Computed values

pyrochlore lanthanum zirconate was studied in r2SCAN+SOC, where its calculated minimum direct energy gap equals 4.533 eV.